Calculated properties

Task: estimate the PBE result for Si7C (P-43m, no. 215) (shear strain of +1.8% between the [110] and [001] directions).
Answer: mean density of states in a window of roughly ±0.2 eV centred on E_F 0.051 states/eV per atom

Task: estimate the PBEsol result for L12 LaPb3 ((001) plane strained biaxially by +2%).
Answer: mean density of states in a window of roughly ±0.2 eV centred on E_F 0.651 states/eV per atom and mean in-plane stress (negative in compression) 1.138 GPa

Task: estimate the LDA result for GeSiSb2Cl2 (Pmm2, no. 25) (cell parameters taken from GeSiBi2Cl2).
Answer: mean density of states in a window of roughly ±0.2 eV centred on E_F 0.350 states/eV per atom

Q: What does BLYP give for Co2InCu (Cm)?
A: The mean density of states in a window of roughly ±0.2 eV centred on E_F is 0.947 states/eV per atom, the mean carrier speed at the Fermi energy is 2.367 10⁵ m/s, the DOS spin polarization near E_F is -53.16 % and the maximum local spin moment is 1.406 μ_B.